{"compound": "low-density non-crystalline InGaZnO4 (mass density 4.75 g/cm³)", "system": "In atom (neighbours O at 2.06, 2.09, 2.09, 2.14 and 2.29 Å; nearest metal Ga at 2.94 Å; 2.35 Å from the defect) at an O vacancy (charge +2; the missing O was bonded to 3 In; nearest metals In at 2.3 Å, In at 2.5 Å, In at 2.7 Å, Ga at 3.2 Å and Ga at 3.6 Å)", "method": "r2SCAN", "remark": "such values missed their lab check, which had only other elements; a learned potential made the glass", "quadrupole coupling C_Q of ¹¹⁵In [MHz]": 174, "field-gradient asymmetry η": 0.82}
{"compound": "clean copper (111) versus OH-terminated amorphous SiO2 (4.1 OH/nm²)", "system": "initial uptake of trichloro(cyclopentadienyl)hafnium after the inhibitor butanethiol (100 Pa; a layer with a one-molecule gap in each cell wherever it stays), precursor at 10 Pa", "method": "transition-state theory on optB88-vdW//r²SCAN+rVV10 (no better than guessing on published processes)", "remark": "r2SCAN+rVV10 missed its lab check on sticking probabilities; first steps on ideal surfaces, not a film's selectivity; one patch of a glass that a learned potential made; the limits are for a further step that takes 1 s or no time; the slab has a lower form; this approach missed its lab check on selectivity; uptake on SiO2 may be too low", "lower limit of log10 of the uptake rate on Cu(111) over that on SiO2 (150 °C)": -30.5, "lower limit of log10 of the uptake rate on Cu(111) over that on SiO2 (250 °C)": -25.7, "upper limit of log10 of the uptake rate on Cu(111) over that on SiO2 (150 °C)": -21.5, "upper limit of log10 of the uptake rate on Cu(111) over that on SiO2 (250 °C)": -17.5}
{"compound": "the reaction B2* → 2 B* on Ru/Si-terminated CsCl-type RuSi(110)", "method": "r²SCAN+rVV10//rev-vdW-DF2", "remark": "the same calculation in rev-vdW-DF2 missed its lab check", "activation barrier from the adsorbed reactant [eV]": 0.72}
{"compound": "atomic O adsorbed on Ru(0001) precovered with 1.9 chd per nm²", "system": "1.59 nm² cell, chd: 1,3-cyclohexadiene", "method": "rev-vdW-DF2", "remark": "this method missed its lab check on clean surfaces", "formation energy (against H2O(g) and H2(g)) [eV]": -0.74}
{"compound": "second transition state in the aqueous cleavage of the In-O bond of In(OH)2(H2O)-OIn(OH)2(H2O) (a cluster model of In2O3) by H2O2 (keeping its O-O bond)", "system": "3 further explicit waters, etchant at 1 mol/L, a path on which the metal first binds the new group; at this point: 2 H transfers", "method": "ωB97M-V/SMD//B3LYP-D4", "In-O Wiberg bond order (bond to the leaving group)": 0.37, "intrinsic atomic orbital charge on the central In [e]": 1.57, "intrinsic atomic orbital charge on the leaving O [e]": -0.90}
{"compound": "gaseous MoCp2H⁺", "system": "triplet, cation of: bis(cyclopentadienyl)hydridomolybdenum", "method": "PBE0-D3(BJ)//ωB97X-D3(BJ)", "remark": "the singlet is spin-contaminated, so the true gap is probably about twice this", "electronic energy of the singlet relative to the triplet [eV]": 0.31}
{"compound": "gas-phase reaction TaH5 + H2O → TaH4(OH) + H2", "method": "transition-state theory on PBE0-D3(BJ)", "remark": "not checked against measurements; the reactants first form a complex; the barrier from the reactants' complex may be much higher", "log10 of the rate per molecule in s⁻¹ under 100 Pa of the co-reactant (400 °C)": 6.6}
{"compound": "β-Ga2O3 (space group C2/m) doped with 1.6×10²¹ cm⁻³ W (4.17% substitution on the Ga sublattice)", "system": "periodic array of neutral dopants, site beside 6 O, at the undoped r2SCAN lattice, site symmetry m, no spin-orbit coupling", "method": "LAK on r²SCAN geometries", "remark": "not checked against measurements; dopant states pin the Fermi level, so the carrier count is an estimate", "shift on doping of the lowest level into which the conduction band edge splits (majority spin) [eV]": -0.316, "spectral weight of the lowest level into which the conduction band edge splits (majority spin) [%]": 8, "shift on doping of the second-lowest level into which the conduction band edge splits (majority spin) [eV]": 0.092, "spectral weight of the second-lowest level into which the conduction band edge splits (majority spin) [%]": 82, "shift on doping of the third-lowest level into which the conduction band edge splits (majority spin) [eV]": 0.274, "spectral weight of the third-lowest level into which the conduction band edge splits (majority spin) [%]": 7}
{"compound": "vapor-phase SiH2 insertion into a bond of TaI5 producing Ta(SiH2I)I4", "method": "ωB97X-D3(BJ)", "remark": "the bond is only partly broken in the product", "reaction entropy at 298 K and 1 bar [J/(mol K)]": -161.2, "zero-point contribution to the reaction enthalpy [kJ/mol]": 17.0}
{"compound": "α-Al2O3", "system": "nitrogen replacing oxygen neighboring nitrogen replacing oxygen (N_O–N_O), charge +2, spin 1, about C1 symmetry, nucleus: O with 4 Al at 1.85 to 2.01 Å, 3.24 Å from the atom with the most spin", "method": "r²SCAN on HSE06 geometries", "remark": "in a test radical the isotropic part was over 25% off the all-electron value", "isotropic ¹⁷O hyperfine coupling a [MHz]": -6.38, "axial ¹⁷O hyperfine coupling b (A∥ = a + 2b) [MHz]": -2.89}
{"compound": "bare (110) face of tungsten", "system": "reaction [C2H5O]* + Hf(MeCp)2Me(OMe) → Me* + [C2H5O]Hf(MeCp)2(OMe) (Hf(MeCp)2Me(OMe) = methoxo(methyl)bis(methylcyclopentadienyl)hafnium) at a full inhibitor layer of ethanol (bound by EtOH → C2H5O* + ½ H2; 6.7 per nm²), 1.48 nm² cell, gas at 10 Pa", "method": "transition-state theory on rev-vdW-DF2//r²SCAN+rVV10", "remark": "not checked against measurements; a higher saddle may lie on the way; an inhibitor lifts off the surface, over an unknown barrier; from a constrained structure, not a true saddle; includes a rearrangement of the surface; the separated products may be too high; the top may be a constrained point on the way into the layer; with estimated vibrations", "log10 of the net rate per site in s⁻¹, ignoring competing reactions (150 °C)": -32.1, "log10 of the net rate per site in s⁻¹, ignoring competing reactions (250 °C)": -27.0, "log10 of the net rate per site in s⁻¹, ignoring competing reactions (350 °C)": -23.5}
{"compound": "HfZrO4", "space_group": "Pc", "system": "Mg on Hf's site next to a vacancy of O, polar orthorhombic phase, Hf and Zr in alternate (001) planes, charge 0, on the O site with 2 Hf at 2.04 to 2.13 Å and 1 Zr at 2.17 Å, atom: O with 2 Zr at 2.09 to 2.22 Å, 1 Mg at 2.12 Å and 1 Hf at 2.15 Å, 2.1 Å from the defect", "method": "PBEsol ΔSCF on r²SCAN geometries", "remark": "such values missed their lab check", "core-level O 1s binding-energy shift (relative to the same site in the perfect crystal) [eV]": -0.43, "core-level O 1s binding-energy shift (relative to the mean over O's sites in the perfect crystal) [eV]": -0.20}
{"compound": "a-Ga2O3", "system": "Ga atom (neighbours O at 1.80, 1.86 and 1.89 Å; nearest metal Ga at 2.95 Å; 1.78 Å from the defect) with the most spin in its sphere at an O vacancy (charge +1; the missing O was bonded to 3 Ga; nearest metals Ga at 1.8 Å, Ga at 1.8 Å, Ga at 2.8 Å, Ga at 3.1 Å and Ga at 3.6 Å)", "method": "HSE06 on r²SCAN geometries", "remark": "not checked against measurements; a learned potential made the glass; this method's Ga and In couplings were 30 to 70% too small in two measured radicals; the isotropic part lacks core polarization; this form is never the stable one in HSE06", "isotropic ⁶⁹Ga hyperfine coupling [MHz]": 1842, "principal ⁶⁹Ga hyperfine value (smallest in size) [MHz]": 1773, "principal ⁶⁹Ga hyperfine value (middle in size) [MHz]": 1776, "principal ⁶⁹Ga hyperfine value (largest in size) [MHz]": 1976}
{"compound": "SiC (4H polytype, (0001) surface, one H bound to each top Si)", "system": "reaction Si-H* + aniline → Si-NHPh* + H2, 0.98 nm² cell", "method": "r²SCAN+rVV10", "remark": "on the hexagonally stacked one of this polytype's two terraces", "length of the new N-Si bond in the product [Å]": 1.74}
{"compound": "gas-phase reaction Ru(C2H5)Cp(CO)2 + SiH(NH2)3 → RuHCp(CO)2 + Si(NH2)3(CH2CH3)", "system": "second reactant: a molecular model of a hydride on nitride; surface modeled: silicon nitride", "method": "PW6B95-D3(BJ)//ωB97X-D3(BJ)", "remark": "not checked against measurements; part of the path wasn't followed, so the barrier may be higher", "activation enthalpy at 298 K (from separated reactants, singlet path) [kJ/mol]": 167.1}
{"compound": "c-BN", "system": "interstitial oxygen atom (O_i), neutral, 1e20 defects/cm³", "method": "HSE06 (partly with r²SCAN force constants) + T-matrix and Boltzmann transport", "remark": "the same calculation in r2SCAN missed its lab check; from a small supercell, whose images affect the defect strongly", "lattice thermal conductivity at 300 K (free paths limited by boundaries to 20 nm) [W/(m K)]": 58.9, "lattice thermal conductivity at 300 K (free paths limited by boundaries to 100 nm) [W/(m K)]": 148, "lattice thermal conductivity at 300 K (free paths limited by boundaries to 1000 nm) [W/(m K)]": 275}
{"compound": "wurtzite AlN", "space_group": "P63mc", "system": "O on N's site next to a vacancy of N, charge -1, spin 1/2, about Cs symmetry, nucleus: N with 4 Al at 1.86 to 1.91 Å, 3.46 Å from the atom with the most spin, mean of 2 alike", "method": "r²SCAN on HSE06 geometries", "remark": "in a test radical the isotropic part was over 25% off the all-electron value", "isotropic ¹⁴N hyperfine coupling a [MHz]": 25.2, "axial ¹⁴N hyperfine coupling b (A∥ = a + 2b) [MHz]": 2.52}
{"compound": "hcp Co", "system": "ruthenium–vacancy pair (Ru_Co–Vac_Co), in the lowest form on its migration path", "method": "RPBE", "remark": "a rival form or path lies close; this method missed its lab check", "lowest principal value of the elastic dipole (positive if it expands the crystal) [eV]": 0.0, "middle principal value of the elastic dipole (positive if it expands the crystal) [eV]": 0.2, "highest principal value of the elastic dipole (positive if it expands the crystal) [eV]": 2.7}
{"compound": "YAl3N4", "space_group": "Cm, #8", "system": "nickel replacing aluminum (Ni_Al), an ordered alloy, on the 2a site with 4 N neighbours at a mean 1.96 Å", "method": "DD-RSH-CAM", "distance from the Ni atom to its nearest neighbour, N (charge +5) [Å]": 1.98, "displacement of the Ni atom from the lattice site (charge +5) [Å]": 1.44, "distance from the Ni atom to its nearest neighbour, N (charge +4) [Å]": 1.97, "displacement of the Ni atom from the lattice site (charge +4) [Å]": 1.23, "distance from the Ni atom to its nearest neighbour, N (charge -1) [Å]": 2.06, "displacement of the Ni atom from the lattice site (charge -1) [Å]": 0.30}
{"compound": "Al_In + H near the interface of amorphous HfO2 on amorphous In3GaZn2O8", "system": "3.3 Å into the amorphous In3GaZn2O8 from interface 1", "method": "HSE06", "remark": "one site in one model; shallow levels aren't counted; includes a wider rearrangement of the stack; its depth differs with its charge", "stable charge with the Fermi level at the VBM of amorphous In3GaZn2O8 [e]": 3, "stable charge with the Fermi level at the CBM of amorphous In3GaZn2O8 [e]": 1}
{"compound": "isolated system of one neutral indium atom and one neutral antimony atom", "system": "lowest electronic state found", "method": "scalar-relativistic r²SCAN", "energy of the next electron configuration found above the lowest (0.35 Å apart) [eV]": 0.25, "energy of the next electron configuration found above the lowest (0.4 Å apart) [eV]": 0.16, "energy of the next electron configuration found above the lowest (0.45 Å apart) [eV]": 0.56, "energy of the next electron configuration found above the lowest (0.7 Å apart) [eV]": 0.01, "energy of the next electron configuration found above the lowest (0.8 Å apart) [eV]": 0.27, "energy of the next electron configuration found above the lowest (0.9 Å apart) [eV]": 0.32}
{"compound": "Si0.5Ge0.5(100)-(2×1), with one H on each dimer atom", "system": "etch step (*Ge)2(*SiH)GeH + Cl2(g) → (*Ge)2GeHCl + *SiHCl (Cl2 breaking the Ge-Si dimer bond), 1.22 nm² cell", "method": "r²SCAN+rVV10", "remark": "one random arrangement of the alloy", "zero-point correction to the activation barrier (from the adsorbed state) [eV]": 0.00, "zero-point correction to the transition-state energy (relative to the separated reactants) [eV]": 0.00, "zero-point correction to the adsorption energy before reaction [eV]": 0, "zero-point correction to the reaction energy (from the separated reactants to the product) [eV]": 0.05}
{"compound": "AlEt2Cl adsorbed on α-cristobalite SiO2(101) with 4.9 single silanols per nm²", "system": "coverage 0.61 per nm², intact", "method": "ωB97M-V//r²SCAN+rVV10", "remark": "the same calculation in r2SCAN+rVV10 missed its lab check; counts from the monomer, though the vapour can be largely dimers", "adsorption energy (negative if bound) [eV]": -1.53}
{"compound": "the aqueous cleavage of the Si-N bond of Si(NHSiH3)2F-NHSiH3 (a cluster model of silicon nitride) by water (helped by H2SO4)", "system": "3 further explicit waters, etchant at 1 mol/L, its parts already together, associative path", "method": "ωB97M-V/C-PCM//B3LYP-D4", "remark": "this method missed its lab check", "Gibbs energy of the sixth transition state relative to the separated reactants (Si-N breaks, 25 °C) [kJ/mol]": 11.8, "Gibbs energy of the product complex relative to the separated reactants (25 °C) [kJ/mol]": -35.6}
{"compound": "gas-phase dissociative electron attachment e⁻ + SeHEt → SeEt + H⁻", "method": "ωB97M-V//ωB97X-D3(BJ)", "remark": "not checked against measurements", "thermochemical threshold energy at 0 K [eV]": 2.40}
{"compound": "reaction Al(CH3CH(CH2)CH3)2(CH2CHCH2)* → Al(CH3CH(CH2)CH3)(CH2CHCH2)* + CH3CH(CH2)CH3* on Al/Co-terminated CoAl(110)", "method": "harmonic transition-state theory on rev-vdW-DF2", "remark": "this method missed its lab check on barriers", "log10 of the backward rate constant in s⁻¹ (300 °C, per site at unit coverages)": 5.9, "log10 of the reaction probability per collision from the gas (300 °C)": 0.0}
{"compound": "isolated system of one neutral krypton atom and one neutral barium atom", "system": "lowest electronic state found, head-on collision, by centre-of-mass energy", "method": "scalar-relativistic LDA", "remark": "not checked against measurements", "distance of closest approach (at 1 eV) [Å]": 2.577, "distance of closest approach (at 3 eV) [Å]": 2.292, "distance of closest approach (at 10 eV) [Å]": 1.953, "distance of closest approach (at 30 eV) [Å]": 1.628, "distance of closest approach (at 100 eV) [Å]": 1.267, "distance of closest approach (at 300 eV) [Å]": 0.959}
{"compound": "AlMe2Cl adsorbed on fluorinated monoclinic HfO2(-111), with 18.3 F per nm²", "system": "coverage 0.76 per nm², intact", "method": "RPBE-D3//r²SCAN+rVV10", "remark": "not checked against measurements; counts from the monomer, though the vapour can be largely dimers; the surface is metastable, as it has a lower form; a bond of the surface opens", "adsorption energy (negative if bound) [eV]": -0.92}
{"compound": "amorphous MgSiO3", "system": "reaction Si-O + NH3 → Si-NH2 + H-O of one molecule with one Si-O bond, lowest found in a search over such bonds", "method": "r²SCAN+rVV10", "remark": "this method missed its lab check on reaction energies; a learned potential made the glass; the search is unsure in glasses with a metal; the attacked bond doesn't fully break", "reaction energy (from the free gas and the empty glass, negative if favourable) [eV]": -0.15}
{"compound": "Ta3N5 (amorphous)", "system": "reaction Ta-N + HF → Ta-F + H-N of one molecule with one Ta-N bond, at one 1.91 Å bond picked as typical, with the attacked Ta bonded to 5 N, and the leaving N to 3 Ta at angles of 118° and 127° to the bond, in the product", "method": "r²SCAN+rVV10", "remark": "a learned potential made the glass; other bonds change too; the molecule splits at another bond first; the attacked bond doesn't fully break", "Bader charge of the attacked Ta [e]": 2.60, "Bader charge of the leaving N [e]": -1.55, "Bader charge of the molecule's F [e]": -0.75, "Bader charge of the transferred H [e]": 0.46}
{"compound": "initially bare InP(110), after adsorbing 8.2 H per nm²", "system": "removal of one surface atom as PH3(g), 1.47 nm² cell", "method": "RPBE//r²SCAN+rVV10", "remark": "not checked against measurements; an upper bound", "removal energy (at the easiest site found, with any ligands taken from the surface) [eV]": 0.50}
{"compound": "wurtzite GaN", "system": "magnesium replacing gallium neighboring a vacant gallium site (Mg_Ga–Vac_Ga), charge -1, spin 3/2, about C1 symmetry, nucleus: N with 2 Ga at 1.89 Å and 1 Mg at 2.01 Å, with the most spin", "method": "DD-PBE0 on HSE06 geometries", "isotropic ¹⁴N hyperfine coupling a [MHz]": 10.2, "axial ¹⁴N hyperfine coupling b (A∥ = a + 2b) [MHz]": 12.3, "quadrupole coupling eQVzz/h of ¹⁴N [MHz]": 4.71, "net spin on the atom (in its Voronoi cell) [electrons]": 0.828}